Computed values

* Mg2SnBr6, sheet, +1.5% biaxial strain in its plane: SevenNet-0 (machine-learned potential) energy relative to the unstrained cell 2.042 meV/atom, mean in-plane stress, positive in tension 0.442 N/m
* monoclinic ordered Ta0.5Nb0.5Mo (P2/m), ε = +3.6% along [100], all other strain components zero: PET-MAD-S 1.6 (machine-learned potential) energy relative to the unstrained cell 14.33 meV/atom, uniaxial stress, positive in tension 7.374 GPa
* orthorhombic ordered Sn0.5Si0.5O2 (Cmmm), under biaxial strain of +1.5% in the (001) plane: PET-OMat-S (machine-learned potential) energy relative to the unstrained cell 5.024 meV/atom, mean in-plane stress, positive in tension 5.131 GPa
* MoSSe, two-dimensional crystal, strained +2% along both in-plane axes: PBE energy relative to the unstrained cell 11.11 meV/atom, mean in-plane stress, positive in tension 2.799 N/m
* trigonal ordered Ge0.75Si0.25 (P3m1), -0.5% [0001] uniaxial strain: Tersoff (force field) energy relative to the unstrained cell 0.274 meV/atom, uniaxial stress, positive in tension -0.801 GPa
* monoclinic SnSi2O6 (C2), +1% [001] uniaxial strain: MACE-MPA-0 (machine-learned potential) energy relative to the unstrained cell 0.304 meV/atom, uniaxial stress, positive in tension 0.657 GPa
* Sn6Ge3Si (R3m), -0.8% biaxial strain in the (0001) plane: MACE-MPA-0 (machine-learned potential) energy relative to the unstrained cell 0.931 meV/atom, mean in-plane stress, positive in tension -0.629 GPa
* Ge13Si (R3m), +1.5% biaxial strain in the (10-10) plane: SevenNet-l3i5 (machine-learned potential) energy relative to the unstrained cell 3.485 meV/atom, mean in-plane stress, positive in tension 1.551 GPa